compound, symmetry, method, minimum distance from Ta to its nearest neighbors [angstrom], largest Ta–ligand distance in the first coordination shell [angstrom]
strontium metatantalate, "C2/m, no. 12", HSE06, 1.816, 2.211
In2TaNbO8, "P2, no. 3", PBEsol, 1.903, 2.118
β-TaNO, -, HSE06, 2.008, 2.161
LiLa2TaO6, P21/c, HSE06, 1.978, 1.992